Q: What does DFT-LDA give for a neutral S vacancy (next to 3 In and 1 Mg) in Mg2TiIn3S8 (R-3m) (28-atom cell)?
A: The net spin magnetisation per cell is 1.993 μB and the max. atomic spin moment m<sub>s</sub> is 0.925 μB.

Q: What does GGA-PBEsol give for a Re-for-In substitution (ReIn) in orthorhombic indium monosulfide (Pnnm) (1 in 16) (remark: doubtful: the moment doesn't fit the electron count, so bands are partly filled on this k-mesh)?
A: The net spin magnetisation per cell is 1.11 μB and the max. atomic spin moment m<sub>s</sub> is 0.659 μB.

Task: estimate the SOGGA result for Cu incorporated on the B sublattice in zinc blende BP (3.7% Cu substitution) (remark: doubtful).
Answer: net spin magnetisation per cell 0.210 μB and max. atomic spin moment m<sub>s</sub> 0.031 μB

Q: What does DFT-LDA give for a S-for-Br substitution (SBr) (site 1 of 4) in molybdenum tribromide (MoBr<sub>3</sub>) (Pmmn) (1 in 24)?
A: The net spin magnetisation per cell is 1 μB and the max. atomic spin moment m<sub>s</sub> is 1.672 μB.